r²SCAN gives Np-237 Moessbauer spectrometry of Np3NaCs4O12 (I4/mmm) a mean isomer shift against NpAl2 of -62 mm/s. r2SCAN+rVV10 gives NpMnBa3S6 (R-3c) a nearest neighbours (Mn–S) of 2.59 Å, a nearest neighbours (Np–S) of 2.72 Å and a nearest neighbours (Ba–S) of 3.15 Å.